Computed values

- tetragonal Ga2AsP(112) [zincblende (110)]/tetragonal InGaP2(112) [zincblende (110)] heterojunction, coincidence cell 2: r²SCAN+rVV10 with HSE06 band edges (remark: not checked against measurements) valence band offset of Ga2AsP with respect to InGaP2 0.20 eV, conduction band offset of Ga2AsP with respect to InGaP2 0.18 eV
- cubic AlAs(110)/tetragonal CdSiAs2(110) heterojunction: r²SCAN+rVV10 (remark: not checked against measurements) valence band offset of AlAs with respect to CdSiAs2 -0.35 eV, conduction band offset of AlAs with respect to CdSiAs2 0.21 eV
- tetragonal Cu2ZnGeSe4(001)/tetragonal AlInP2(001) [zincblende (100)] heterojunction: r²SCAN+rVV10 with HSE06 band edges valence band offset of Cu2ZnGeSe4 with respect to AlInP2 -0.34 eV, conduction band offset of Cu2ZnGeSe4 with respect to AlInP2 -1.73 eV
- Pnma NaMgF3(101) on R-3m KLaO2(10-14): r²SCAN+rVV10 with HSE06 band edges valence band offset of NaMgF3 with respect to KLaO2 -3.36 eV, conduction band offset of NaMgF3 with respect to KLaO2 1.12 eV
- monoclinic Bi2In4S9(100)/cubic LaAlO3(110) heterojunction: r²SCAN+rVV10 with HSE06 band edges valence band offset of Bi2In4S9 with respect to LaAlO3 1.23 eV, conduction band offset of Bi2In4S9 with respect to LaAlO3 -1.33 eV
- cubic PtP2(100)/cubic ZnAl2O4(100) heterojunction: r²SCAN+rVV10 with HSE06 band edges valence band offset of PtP2 with respect to ZnAl2O4 2.99 eV, conduction band offset of PtP2 with respect to ZnAl2O4 -1.30 eV
- R3m MoS2(0001) on F-43m BP(111)B: r²SCAN+rVV10 with HSE06 band edges valence band offset of MoS2 with respect to BP -0.45 eV, conduction band offset of MoS2 with respect to BP -0.99 eV
- cubic SrS(100)/cubic GaSb(100) heterojunction: r²SCAN+rVV10 with HSE06 band edges valence band offset of SrS with respect to GaSb -2.58 eV, conduction band offset of SrS with respect to GaSb 0.22 eV
- Aea2 Si2CN4(100) on R-3m RbErO2(10-14): r²SCAN+rVV10 with HSE06 band edges (remark: 4f levels left out) valence band offset of Si2CN4 with respect to RbErO2 -0.51 eV, conduction band offset of Si2CN4 with respect to RbErO2 0.17 eV
- P-3m1 HfS2(0001) on Pn-3m Cu2O(111): r²SCAN+rVV10 with HSE06 band edges valence band offset of HfS2 with respect to Cu2O -0.29 eV, conduction band offset of HfS2 with respect to Cu2O -0.40 eV
- cubic BP(111)B/orthorhombic InVO4(010) heterojunction: r²SCAN+rVV10 with HSE06 band edges valence band offset of BP with respect to InVO4 2.57 eV, conduction band offset of BP with respect to InVO4 -0.13 eV
- Pmn21 AgCu2PS4(010) on C2221 Y3TaO7(110): r²SCAN+rVV10 with HSE06 band edges valence band offset of AgCu2PS4 with respect to Y3TaO7 2.35 eV, conduction band offset of AgCu2PS4 with respect to Y3TaO7 -0.22 eV
- tetragonal AgAlSe2(110)/tetragonal MgSiAs2(110) heterojunction: r²SCAN+rVV10 (remark: not checked against measurements) valence band offset of AgAlSe2 with respect to MgSiAs2 -0.46 eV, conduction band offset of AgAlSe2 with respect to MgSiAs2 -0.13 eV
- trigonal BaMg2As2(0001)/tetragonal NiF2(100) heterojunction: r²SCAN+rVV10 with HSE06 band edges valence band offset of BaMg2As2 with respect to NiF2 3.52 eV, conduction band offset of BaMg2As2 with respect to NiF2 -0.90 eV
- tetragonal Cu2CdGeSe4(103)/rhombohedral Ba3P2O8(01-15) heterojunction: r²SCAN+rVV10 with HSE06 band edges valence band offset of Cu2CdGeSe4 with respect to Ba3P2O8 3.35 eV, conduction band offset of Cu2CdGeSe4 with respect to Ba3P2O8 -2.88 eV
- I41/a BaMoO4(001) on I-42m Cu2WS4(001): r²SCAN+rVV10 with HSE06 band edges valence band offset of BaMoO4 with respect to Cu2WS4 -1.37 eV, conduction band offset of BaMoO4 with respect to Cu2WS4 1.85 eV